First-principles data

* monoclinic SnNa₂MgSSe₃ (space group Cm): BEEF-vdW mean electron mass 0.28 m_e
* In3AlAs3Sb (space group Pmm2): SCAN (remark: doubtful: the gap is so narrow that the bands may be inverted) mean electron mass 0.02 m_e
* Ag4Ge2Te5S (space group Cm): DFT-r2SCAN (remark: doubtful: the gap is so narrow that the bands may be inverted) mean electron mass 0.10 m_e
* monoclinic Zn₃Sr₂BaO₆ (space group C2): HISS mean electron mass 0.40 m_e